Computed values

OH-terminated α-cristobalite SiO2(101) with 4.9 single Si-OH groups per nm², band of the C-O stretch of O bonded to C and Hf (mixed with the rock of CH3 bonded to C; the higher in wavenumber of 2 such; one mode per cell) at the reacting site after the step O-HfCl3* + iPrOH → O-HfCl2(OiPr)* + HCl (earlier: HfCl4 binds at O-H and loses Cl as HCl), 1.6 nm² surface cell / PBEsol (remark: such values missed their lab check in r2SCAN+rVV10; another conformer than in r2SCAN+rVV10; the product may have lower forms) / harmonic vibrational wavenumber ν̃: 1162 1/cm